Computed values

crystal  symmetry  system  method  remark  surface energy [J/m2]
HfTa3Si2  Fmm2  (110) surface, 6.6 Å film  AM05  doubtful: it includes the strain energy of another functional's geometry  2.8
(010) Mo2 Ta1 W1 surface  Imm2  6.7 Å thick film  r2SCAN+SOC  doubtful: it includes the strain energy of another functional's geometry  3.3
(001) Nb1 Ta4 surface  I4/m  11.5 Å thick film  HSE06  doubtful: it includes the strain energy of another functional's geometry  2.6
HfRuPtSi2  I-4m2  (100) surface, 5.9 Å film  PBEsol  -  2.3
BaC2 (barium carbide)  C2/c  (010) surface plane, 4.7 Å thick film  PBEsol  -  0.6
InMnF3  C2/m  (100) surface, 16.2 Å film  MACE-MPA-0 (machine-learned potential)  not the ground state  0.2
NiFe2Se4  C2/m  (001) surface, 15.6 Å film  N12  doubtful: it includes the strain energy of another functional's geometry  1.2
(100) O8 Sr1 V3 surface  C2/m  4.3 Å thick film  SOGGA  doubtful: it includes the strain energy of another functional's geometry  1.4
(001) calcium metagermanate perovskite surface  Pnma  10.5 Å thick film  HISS  doubtful: it includes the strain energy of another functional's geometry  1.3
(110) Heusler Ni2CuSb surface  -  10.4 Å thick film  BLYP  -  0.7
(10-10) Al6 Sc2 Zr1 surface  P6/mmm  19.9 Å thick film  SG4  doubtful: it includes the strain energy of another functional's geometry  1.5
(11-20) Ag1 Ba2 Cu1 surface  R3m  6.9 Å thick film  PBEsol  -  0.6
(11-20) Al3 Cu3 Ir2 surface  P3m1  4.2 Å thick film  SevenNet-0 (machine-learned potential)  -  1.4
(010) Ir5 Mn1 surface  Cmmm  22.7 Å thick film  HSE06  doubtful: it includes the strain energy of another functional's geometry  3.3
(100) Se2 Te1 Zn3 surface  I-4m2  4.1 Å thick film  r2SCAN+SOC  doubtful: it includes the strain energy of another functional's geometry  0.3
(110) Au1 Ga2 Sc3 surface  P4/mmm  7.2 Å thick film  rev-vdW-DF2  doubtful: it includes the strain energy of another functional's geometry  1.3